crystal  space group  functional  high-frequency dielectric constant ε∞ (r2SCAN)
scandium aluminate  P6₃/mmc  r²SCAN  3.76